Task: estimate the r2SCAN meta-GGA result for an O atom (bonded to 3 In and 1 Zn; 2.88 Å from the defect) at an O vacancy (charge 0; the missing O was bonded to 4 In; nearest metals In at 1.8 Å, In at 2.0 Å, In at 2.8 Å, In at 2.8 Å and In at 3.7 Å) in In-Zn-O in the amorphous phase (In:Zn at. ratio 5:1) (remark: not checked against measurements; a learned potential made the glass; the structure isn't a minimum in HSE06; it may ionize in a larger cell; includes a lasting rearrangement of the glass; with the core hole its sign may differ).
Answer: initial-state O 1s core-level binding energy shift relative to the O average in the defect-free film 0.03 eV and change in the atom's initial-state O 1s binding energy on introducing the defect 0.17 eV